Simulation summary

## TiSi2 in Cmcm, solute W atoms, rich limits set by the pure elements or spontaneous vacancies, ignoring other compounds
RPBE on r2SCAN geometries results
remark: the same calculation in r2SCAN missed its lab check; this route is in doubt
equilibrium activation energy Q for diffusion via Ti vacancies in the Ti-rich limit, measured from its lowest-energy site: 7.79 eV
equilibrium activation energy for diffusion by the Ti vacancy mechanism, relative to its most stable site (Si-rich limit): 5.84 eV

## Ti2N in P42/mnm, solute Bi atoms, rich limits set by the pure elements or spontaneous vacancies, ignoring other compounds
optB86b-vdW on r2SCAN geometries results
remark: the same calculation in r2SCAN missed its lab check; this route is in doubt
equilibrium activation energy Q for diffusion via Ti vacancies in the Ti-rich limit, measured from its lowest-energy site: 4.00 eV
equilibrium activation energy for diffusion by the Ti vacancy mechanism, relative to its most stable site (N-rich limit): 1.83 eV

## TiC in Fm-3m, solute Fe atoms, rich limits set by the pure elements or spontaneous vacancies, ignoring other compounds
optB86b-vdW on r2SCAN geometries results
remark: the same calculation in r2SCAN missed its lab check; this route is in doubt
equilibrium activation energy Q for diffusion via Ti vacancies in the Ti-rich limit, measured from its lowest-energy site: 10.58 eV
equilibrium activation energy for diffusion by the C vacancy mechanism, relative to its most stable site (Ti-rich limit): 3.14 eV
equilibrium activation energy for diffusion by the Ti vacancy mechanism, relative to its most stable site (C-rich limit): 9.72 eV
equilibrium activation energy Q for diffusion via C vacancies in the C-rich limit, measured from its lowest-energy site: 5.72 eV

## TiN in Fm-3m, solute Hf atoms, rich limits set by the pure elements or spontaneous vacancies, ignoring other compounds
PBEsol on r2SCAN geometries results
remark: the same calculation in r2SCAN missed its lab check
equilibrium activation energy Q for diffusion via Ti vacancies in the Ti-rich limit, measured from its lowest-energy site: 7.17 eV
equilibrium activation energy for diffusion by the Ti vacancy mechanism, relative to its most stable site (N-rich limit): 4.63 eV